At the PBEsol level, monoclinic Au2Ag8InSb (C2/m) shows a max. Γ phonon freq. (computed cell) of 163.4 cm-1. At the N12 level, rhombohedral SrBiO3 (R3) shows a max. Γ phonon freq. (computed cell) of 556.9 cm-1. At the LDA level, trigonal ordered GeTe0.25Se1.75 (P3m1) shows a max. Γ phonon freq. (computed cell) of 257.2 cm-1. At the PBEsol level, CuAlS2 (P42/m) shows a max. Γ phonon freq. (computed cell) of 502.9 cm-1. According to r2SCAN, monoclinic CaCd4Se4Te (Cm) has a max. Γ phonon freq. (computed cell) of 203.3 cm-1. At the PET-OMat-S (machine-learned potential) level, tetragonal V2Ir3In (P4/mmm) shows a max. Γ phonon freq. (computed cell) of 292.9 cm-1. According to r2SCAN, monoclinic Rb2TlCO3F (P21/m) has a max. Γ phonon freq. (computed cell) of 1453 cm-1. According to PET-OMat-S (machine-learned potential), HfGeS (P4/nmm) has a max. Γ phonon freq. (computed cell) of 307.4 cm-1. According to HSE06, triclinic Cu2InAlSeS3 (P1) has a max. Γ phonon freq. (computed cell) of 425.1 cm-1 and a mixing energy relative to Cu2InAlS4 and Cu2InAlSe4 in the I-4 structure of 4.319 meV atom⁻¹. According to r2SCAN, orthorhombic RbKNa2SeS (Imm2) has a max. Γ phonon freq. (computed cell) of 228.7 cm-1 and a mixing energy relative to RbKNa2Se2 and RbKNa2S2 in the P4mm structure of 3.885 meV atom⁻¹. According to HSE06, orthorhombic BaLaCuS2Te (Cmcm) has a max. Γ phonon freq. (computed cell) of 262.9 cm-1. At the r2SCAN+D3(BJ) level, rhombohedral LaFCl2 (R3m) shows a max. Γ phonon freq. (computed cell) of 370.2 cm-1. At the r2SCAN level, trigonal NaZr2N3 (P-3m1) shows a max. Γ phonon freq. (computed cell) of 666.8 cm-1. At the SevenNet-l3i5 (machine-learned potential) level, tetragonal Al4N2PAs (I-42m) shows a max. Γ phonon freq. (computed cell) of 496.0 cm-1. According to rVV10, triclinic GeTeI (P-1) (remark: doubtful: it relaxed to a cell whose proportions differ from the given one's by over 8%) has a max. Γ phonon freq. (computed cell) of 240.5 cm-1. At the PBEsol level, orthorhombic MgBeO2 (Pmc21) shows a max. Γ phonon freq. (computed cell) of 834.5 cm-1 and a mixing energy relative to BeO and MgO in the P63mc structure of 76.69 meV atom⁻¹. According to r2SCAN, monoclinic In2STeSe (Cc) has a max. Γ phonon freq. (computed cell) of 337.1 cm-1 and a mixing energy relative to In2STe2 and In2SSe2 in the Imm2 structure of 3.859 meV atom⁻¹. According to LDA, orthorhombic ordered SnS0.5Se0.5 (Pmn21) has a max. Γ phonon freq. (computed cell) of 249.6 cm-1. According to PET-MAD-S 1.6+D3(BJ) (machine-learned potential), Rb2Pb2S3 (C2/m) has a max. Γ phonon freq. (computed cell) of 283.3 cm-1. According to HSE06, cubic Zr3TiAg4In4 (P-43m) has a max. Γ phonon freq. (computed cell) of 203.5 cm-1 and a mixing energy relative to ZrAgIn and TiAgIn in the F-43m structure of 7.599 meV atom⁻¹. According to HSE06+D3, NaAlP2SeS5 (P1) has a max. Γ phonon freq. (computed cell) of 578.8 cm-1 and a mixing energy relative to NaAlP2Se6 and NaAlP2S6 in the C2 structure of 3.501 meV atom⁻¹. According to r2SCAN, α-tin telluride has a max. Γ phonon freq. (computed cell) of 88.98 cm-1. At the r2SCAN+D3(BJ)-ATM level, Li3Zr3PdPt2Ga3 (Imm2) shows a max. Γ phonon freq. (computed cell) of 407.7 cm-1 and a mixing energy relative to LiZrPtGa and LiZrPdGa in the F-43m structure of 0.390 meV atom⁻¹. According to HSE06, triclinic Mg6SO3Se2 (P1) has a max. Γ phonon freq. (computed cell) of 552.0 cm-1 and a mixing energy relative to Mg3S2Se and Mg3O2Se in the Cc structure of 43.47 meV atom⁻¹. At the r2SCAN+D3(BJ) level, CuAgSe4O10 (P-1) (remark: doubtful: the cells may be in different spin or electronic states, so their differences needn't come from the stated change) shows a max. Γ phonon freq. (computed cell) of 843.6 cm-1. At the PBEsol level, Sn2GeSeS2 (Cm) shows a max. Γ phonon freq. (computed cell) of 233.5 cm-1. At the r2SCAN level, hexagonal molybdenum dinitride (P6422) shows a max. Γ phonon freq. (computed cell) of 1130 cm-1. According to HSE06+D3(BJ), cubic cadmium oxide (Fm-3m) has a max. Γ phonon freq. (computed cell) of 486.9 cm-1. According to PBEsol, monoclinic BaSr2Cu6Ga3 (C2/m) has a max. Γ phonon freq. (computed cell) of 231.1 cm-1 and a mixing energy relative to BaCu2Ga and SrCu2Ga in the R-3m structure of 2.353 meV atom⁻¹. At the r2SCAN level, rhombohedral ScPO3 (R3m) shows a max. Γ phonon freq. (computed cell) of 887.2 cm-1. At the r2SCAN level, orthorhombic K2AuBr3Cl (Amm2) shows a max. Γ phonon freq. (computed cell) of 234.6 cm-1 and a mixing energy relative to K2AuBr4 and K2AuCl4 in the P4/mmm structure of 0.001 meV atom⁻¹. At the HSE06 level, trigonal Ba3CaFe2O9 (P-3m1) (remark: not the ground state) shows a max. Γ phonon freq. (computed cell) of 709.7 cm-1 and a max. atomic spin moment m_s of 2.784 Bohr magnetons.